DFT results

Crystal	Space group	Case	Functional	Mean IS (vs. metallic Ir) [mm/s]
NiIr5S8	F-43m	193Ir Mössbauer spectrum	r2SCAN meta-GGA	-0.46
Y2Ir3AlSi4	P-4m2	193Ir Mössbauer spectrum	r2SCAN meta-GGA	0.86
MgIr5	R32	193Ir Mössbauer spectrum	r2SCAN meta-GGA	0.17
Sr2Ir3AgSb4	P-4m2	193Ir Mössbauer spectrum	r2SCAN meta-GGA	-0.35
RhIr2Pt	Pmm2	193Ir Mössbauer spectrum	r2SCAN meta-GGA	0.08
HfTiIr2Sb2	Pm	193Ir Mössbauer spectrum	r2SCAN meta-GGA	0.48
MgHf2Ir3	P4/mmm	193Ir Mössbauer spectrum	r2SCAN meta-GGA	0.80
CrFe2Ir9	P4/mmm	193Ir Mössbauer spectrum	r2SCAN meta-GGA	0.47